DFT results

Ru [P63/mmc], cleavage through a sheet of Rh on Ru sites in the (0001) plane, 3.95 Rh per nm² or 1 per 4 primitive cells of the plane, neutral cell, cut between atomic planes 2.13 Å apart
functional: DFT-r2SCAN
remark: this method missed its lab check
change in the relaxed work of separation per Rh atom (its segregation energy from the crystal to the new surface, negative if it embrittles): -0.35 eV
relative change in the relaxed work of separation (from the pure crystal's): -3.8 %